DFT results

Within r²SCAN+rVV10 with HSE06 band edges, Ba₂HfS₄ (001) [I4/mmm] covered by LaPd₃ (111) [Pm3̄m] (remark: this method failed a lab check: a barrier's change between two metals on one substrate) is found to have a Schottky barrier to the conduction band of -0.334 eV and a Schottky barrier to the valence band of 1.96 eV.
RbErO₂ (101̄4) [R3̄m] covered by Ta₅Si₃ (110) [I4/mcm] was studied in r²SCAN+rVV10 with HSE06 band edges (remark: this method failed a lab check: a barrier's change between two metals on one substrate; 4f levels left out), where its Schottky barrier to the conduction band equals 0.281 eV and its Schottky barrier to the valence band equals 4.81 eV.
Within r²SCAN+rVV10 with HSE06 band edges, BaO₂ (001) [I4/mmm] covered by Cr₂AlC (0001) [P6₃/mmc] (remark: this method failed a lab check: a barrier's change between two metals on one substrate) is found to have a Schottky barrier to the conduction band of 3.12 eV and a Schottky barrier to the valence band of 0.734 eV.
Within r²SCAN+rVV10 with HSE06 band edges, Nd₂O₂Te (103) [I4/mmm] covered by Au (100) [Fm3̄m], lattice match 3 (remark: this method failed a lab check: a barrier's change between two metals on one substrate; 4f levels left out) is found to have a Schottky barrier to the conduction band of 1.27 eV and a Schottky barrier to the valence band of 0.902 eV.
KNbO₃ (010) [Amm2] covered by Co (101̄1) [P6₃/mmc] was studied in r²SCAN+rVV10 with HSE06 band edges (remark: this method failed a lab check: a barrier's change between two metals on one substrate), where its Schottky barrier to the conduction band equals -0.0336 eV and its Schottky barrier to the valence band equals 3.32 eV.
Within r²SCAN+rVV10 with HSE06 band edges, Cu₂CdSiTe₄ (001) [I4̄2m] covered by Pd (100) [Fm3̄m] (remark: this method failed a lab check: a barrier's change between two metals on one substrate) is found to have a Schottky barrier to the conduction band of 0.848 eV and a Schottky barrier to the valence band of 0.291 eV.
P63/mmc MnBi(10-10) on I4/mmm Ba2ZnN2(001), fit 2 was studied in r²SCAN+rVV10 with HSE06 band edges (remark: this method failed a lab check: a barrier's change between two metals on one substrate), where its Schottky barrier to the conduction band equals 0.971 eV and its Schottky barrier to the valence band equals 0.213 eV.
Within r²SCAN+rVV10 with HSE06 band edges, CdS (100) [F4̄3m] covered by Fe (100) [Im3̄m], lattice match 2 (remark: this method failed a lab check: a barrier's change between two metals on one substrate) is found to have a Schottky barrier to the conduction band of 0.339 eV and a Schottky barrier to the valence band of 1.77 eV.
P-6m2 MoP(10-10) on Pnma Sb2S3(100) was studied in r²SCAN+rVV10 with HSE06 band edges (remark: this method failed a lab check: a barrier's change between two metals on one substrate), where its Schottky barrier to the conduction band equals 0.467 eV and its Schottky barrier to the valence band equals 1.32 eV.
In the lab, Hf on Si shows a Schottky barrier for electrons of 0.58 eV (n-type Si) and a Schottky barrier for holes of 0.9 eV (p-type). Hf on Si(111) was studied in r²SCAN with HSE06 band edges, where its Schottky barrier to the conduction band equals 0.310 eV and its Schottky barrier to the valence band equals 0.809 eV.
BaPdS₂ (110) [Cmcm] covered by C (0001) [P6₃/mmc] was studied in r²SCAN+rVV10 with HSE06 band edges (remark: this method failed a lab check: a barrier's change between two metals on one substrate), where its Schottky barrier to the conduction band equals 0.507 eV and its Schottky barrier to the valence band equals 0.696 eV.
Within r²SCAN+rVV10 with HSE06 band edges, Mg (0001) bonded to rock salt-type MgO (001) is found to have a Schottky barrier to the conduction band of 2.84 eV.